Computed values

r²SCAN gives a Heᵢ center in Hf₄Zr₂TiN₈ (space group I4/mmm, #139) a binding energy of a single interstitial He atom of -0.68 eV, a relaxation volume of one He interstitial of 1.3 Å³ and a difference in total cell magnetic moment (with minus without one interstitial He atom) of 0.00 μB.
r²SCAN gives a Heᵢ center in Zn₂Zr₇N₁₀ (space group C2/m, #12) a binding energy of a single interstitial He atom of -0.43 eV, a relaxation volume of one He interstitial of 0.0 Å³ and a difference in total cell magnetic moment (with minus without one interstitial He atom) of 0.00 μB.
r²SCAN predicts that a Heᵢ center in Ti₄P₃ (space group I4̄3d, #220) has a binding energy of a single interstitial He atom of -3.43 eV, a relaxation volume of one He interstitial of 8.7 Å³ and a difference in total cell magnetic moment (with minus without one interstitial He atom) of 0.00 μB.
r²SCAN predicts that interstitial He in V2Mo2C3 (space group C2/m) has a binding energy of a single interstitial He atom of -3.84 eV, a relaxation volume of one He interstitial of 9.5 Å³ and a difference in total cell magnetic moment (with minus without one interstitial He atom) of 0.00 μB.